Within GGA-PBEsol, a cadmium-for-indium substitution (site 2 of 3) in Th3In5 [Cmcm] (1 in 20) is found to have a substitution energy of 0.38 eV.
A phosphorus-for-sulfur substitution (site 5 of 6) in ordered W0.5Mo0.5S1.5Te0.5 [P3m1] (1 in 18) was studied in PET-MAD-S 1.6+D3(BJ) (machine-learned potential), where its substitution energy equals 1.46 eV.
Within GGA-PBEsol, a ruthenium-for-osmium substitution in RbOs2O6 [I4_1/amd] (1 in 8) (remark: doubtful) is found to have a substitution energy of 0.05 eV.
Within PET-OMat-S (machine-learned potential), an antimony-for-germanium substitution in SnGeSiN4 [Imma] (1 in 4) is found to have a substitution energy of 1.54 eV.
Within GGA-PBEsol, a carbon-for-nitrogen substitution (next to 2 In, 2 Sc and 2 Y) in YSc2InN4 [Pmmm] (1 in 16) is found to have a substitution energy of 3.78 eV.
Within PET-MAD-S 1.6 (machine-learned potential), a gallium-for-cadmium substitution in Li2AuCd [Fm-3m] (1 in 8) is found to have a substitution energy of 0.06 eV.
Within WC, a cadmium-for-gallium substitution (site 3 of 5) in Ga5AlAs4Sb2 [P1] (1 in 10) (remark: doubtful: it includes the strain energy of another functional's geometry) is found to have a substitution energy of 0.91 eV.
Within SevenNet-l3i5+D3(BJ) (machine-learned potential), a scandium-for-yttrium substitution (site 2 of 2) in bixbyite Y2O3 (1 in 16) is found to have a substitution energy of 0.18 eV.
A nitrogen-for-oxygen substitution (4-fold site) in H2FeSO5 [C2/c] (1 in 20) was studied in LDA, where its substitution energy equals 2.36 eV.
A nickel-for-gallium substitution (site 3 of 3) in InGa5N6 [R3] (1 in 10) was studied in MACE-MPA-0 (machine-learned potential), where its substitution energy equals 3.37 eV.
Within optB88-vdW, a substitutional ruthenium impurity in fcc Pd (1 in 27) (remark: doubtful: it includes the strain energy of another functional's geometry) is found to have a substitution energy of 0.66 eV.
A cadmium-for-magnesium substitution in SrMg2Sb2 [P-3m1] (1 in 12) was studied in PBE+D3(BJ) (remark: doubtful: it includes the strain energy of another functional's geometry), where its substitution energy equals 0.57 eV.
A titanium-for-niobium substitution in NbW2CrP2 [P4mm] (1 in 4) was studied in PET-OMat-S (machine-learned potential), where its substitution energy equals -0.37 eV.
Bi substituting for Hf in HfTiBN [R3m] (1 in 7) was studied in MACE-MPA-0 (machine-learned potential), where its substitution energy equals 5.62 eV.
A bromine-for-sulfur substitution (next to 2 Si) in ordered Sn0.5Si0.5S2 [P-4m2] (1 in 16) was studied in rVV10 (remark: doubtful), where its substitution energy equals 0.70 eV.
Within PET-MAD-S 1.6 (machine-learned potential), a carbon-for-nitrogen substitution (next to 6 Zr) in Zr2NbN3 [P-3m1] (1 in 12) is found to have a substitution energy of 1.47 eV.
Within PET-OMat-S (machine-learned potential), a nickel-for-silicon substitution (8-fold site) in Ca5Si3 [Fmmm] (1 in 12) is found to have a substitution energy of 1.77 eV.
Within GGA-PBE, a selenium-for-chlorine substitution in Mg2PCl [R3m] (under +1.2% of biaxial strain in the (0001) plane (on the ordered crystal's own axes), 1 in 7) is found to have a substitution energy of 0.47 eV.
A niobium-for-tungsten substitution in ordered W0.5Mo0.5Se2 [P-3m1] (1 in 6) was studied in LDA (remark: doubtful: it includes the strain energy of another functional's geometry), where its substitution energy equals -0.77 eV.
Within PET-MAD-S 1.6 (machine-learned potential), a zirconium-for-thorium substitution in ThBiSe [P4/nmm] (1 in 8) is found to have a substitution energy of 1.74 eV.
Within GGA-PBE, a calcium-for-sodium substitution in NaFeO2 [C2/m] (1 in 8) is found to have a substitution energy of -2.33 eV.
Within r²SCAN, a bismuth-for-tungsten substitution in ordered W0.5Mo0.5Te2 [P2_1/m] (1 in 4) (remark: doubtful: it includes the strain energy of another functional's geometry) is found to have a substitution energy of 2.32 eV.
Nb substituting for Ti in a sheet of Ti3SnS8 (1 in 9) was studied in r²SCAN (remark: doubtful), where its substitution energy equals 0.86 eV.
Within r²SCAN+SOC, a gallium-for-silicon substitution in ZrSiC2 [R3m] (1 in 7) (remark: doubtful: it includes the strain energy of another functional's geometry) is found to have a substitution energy of 1.54 eV.